Simulation summary

According to Eliashberg theory (on r2SCAN's linear response, with PBEsol's spin-orbit correction), In$_5$Te$_6$ in C2/m has a λ⟨ω²⟩ (r2SCAN, with any SOC correction) of 47 meV² and a logarithmic average phonon frequency ω$_{log}$ in r2SCAN, including any spin-orbit correction of 8.8 meV.

At the r2SCAN level, ε-Ni$_3$N shows a λ⟨ω²⟩ (r2SCAN, with any SOC correction) of 345 meV² and an Allen–Dynes logarithmic average frequency of 23.0 meV.

According to r2SCAN, Zn$_3$GaO$_4$ in I$\bar{4}$2m has a λ⟨ω²⟩ (r2SCAN, with any SOC correction) of 541 meV² and a logarithmic average phonon frequency ω$_{log}$ in r2SCAN, including any spin-orbit correction of 32.4 meV.